{"compound": "amorphous In-Ga-Zn-O (In:Ga:Zn = 4:2:3)", "system": "O atom (bonded to 1 In, 1 Ga and 1 Zn; 3.70 Å from the defect) at an O vacancy (charge +2; the missing O was bonded to 2 In and 2 Zn; nearest metals Zn at 2.3 Å, In at 2.5 Å, Zn at 2.6 Å, In at 3.1 Å and In at 3.3 Å)", "method": "r2SCAN meta-GGA", "remark": "such values missed their lab check; a learned potential made the glass", "¹⁷O quadrupolar coupling constant C_Q [MHz]": 4.20, "electric-field-gradient (EFG) asymmetry η": 0.29}
{"compound": "otherwise H-covered Si(110)", "system": "reaction SiH3* → SiH* + H2(g) (elimination from an adsorbed fragment; the group's H leaves with one of its own H atoms) at two bonded surface atoms (Si-SiH3 and Si-H), 1.25 nm² cell", "method": "ωB97M-V//r2SCAN+rVV10 with a CCSD(T) cluster correction", "remark": "not checked against measurements", "energy of reaction to the separated products [eV]": 2.29, "reaction energy, final state = products on the surface before desorption [eV]": 2.18, "energy of desorption of the gaseous product [eV]": 0.11}
{"compound": "PtAl2", "space_group": "Fm-3m", "system": "Al-rich by 0.2 at.%", "method": "r2SCAN + transition-state theory with r2SCAN vibrations", "remark": "this method missed its lab check on diffusion in compounds; a lower path may exist", "activation energy for net-transport (not tracer) diffusion of Pt at 300 °C [eV]": 3.90, "log10 of the mass-transport (non-tracer) diffusion coefficient of Pt in cm²/s at 100 °C": -49.6, "log10 of the mass-transport (non-tracer) diffusion coefficient of Pt in cm²/s at 300 °C": -34.3, "log10 of the mass-transport (non-tracer) diffusion coefficient of Pt in cm²/s at 400 °C": -29.0, "Arrhenius prefactor of the net-transport (non-tracer) diffusivity of Pt [cm²/s]": 1, "V_a of D_Pt (net-transport diffusivity, not tracer) [atomic volumes]": -0.51}
{"compound": "bare ruthenium(0001)", "system": "reaction Ru(EtCp)(NC4H4) → C11H12NRu* + H* (by C-H scission; Ru(EtCp)(NC4H4) = (ethylcyclopentadienyl)(pyrrolyl)ruthenium), slab cell with a surface area of 1.01 nm²", "method": "rev-vdW-DF2//r2SCAN+rVV10", "remark": "not checked against measurements", "reaction energy to the adsorbed products, relative to the separated reactants [eV]": -3.65}
{"compound": "clean GaAs(001)-β2(2×4)", "system": "neutral C atom on As's site, 2.55 nm² cell", "method": "r2SCAN+rVV10", "remark": "this method missed its lab check; a carrier lies partly on the slab's underside; may include the trapping of the dopant's carrier", "segregation energy from the seventh atomic layer to the top atomic layer (negative if favourable) [eV]": 0.32, "segregation energy from the seventh atomic layer to the third atomic layer (a fourfold site) (negative if favourable) [eV]": -0.39, "segregation energy from the seventh atomic layer to the third atomic layer (a threefold site next to one anion) (negative if favourable) [eV]": 0.34, "segregation energy from the seventh atomic layer to the fifth atomic layer (negative if favourable) [eV]": -0.02}
{"compound": "a shorted capacitor of wurtzite AlN (0001) between IrO2-ended SrIrO3(001) electrodes", "system": "8 cation planes thick, cubic perovskite SrIrO3 strained to fit the film, single domain, at the interface that the polarization points away from", "method": "r2SCAN+rVV10", "remark": "not checked against measurements; an electrode reconstructed; an interface reacted", "interfacial Al–Ir contact density (Al in the film, Ir in the electrode) [per nm²]": 10.7, "shortest Al(film)–Ir(electrode) distance [angstrom]": 2.52, "mean contact distance between the film's aluminum and the electrode's iridium atoms [angstrom]": 2.97, "interfacial N–Sr contact density (N in the film, Sr in the electrode) [per nm²]": 8.0, "shortest N(film)–Sr(electrode) distance [angstrom]": 2.67, "mean contact distance between the film's nitrogen and the electrode's strontium atoms [angstrom]": 2.83}
{"compound": "FeB-type TiB", "system": "no grain boundaries, completely diffuse surface scattering, orientation average", "method": "PBEsol + a Boltzmann size-effect model", "remark": "not checked against measurements; its bulk resistivity comes from a calculation that missed its lab check", "thin-film resistivity at 295 K and 5 nm thickness [micro-ohm cm]": 31.2, "thin-film resistivity at 295 K and 10 nm thickness [micro-ohm cm]": 24.6, "thin-film resistivity at 295 K and 20 nm thickness [micro-ohm cm]": 21.2, "thin-film resistivity at 295 K and 50 nm thickness [micro-ohm cm]": 19.3}
{"compound": "dried amorphous SiO2, with strained, exposed Si and 1.4 free OH per nm²", "system": "surface Si atom (bonded to 3 O, and to F of the adsorbate; 1.3 Å below the adsorbate-free surface's top heavy atom; one of 2 alike) beside reacted ClF3 (split into ClFO (with O from the slab, with no bond to the surface) and 2 × F (on Si)), coverage 0.69 per nm²", "method": "r2SCAN on r2SCAN+rVV10 geometries", "remark": "one small patch, and a learned potential made the glass; the surface is metastable, as it has a lower form; other products may be lower", "Bader charge on Si in the ground state [e]": 3.23, "final-state Bader charge of Si, including the core-hole charge [e]": 3.47, "highest minus lowest initial-state Si 2p3/2 core-level shift (CLS) among like atoms [eV]": 0.08}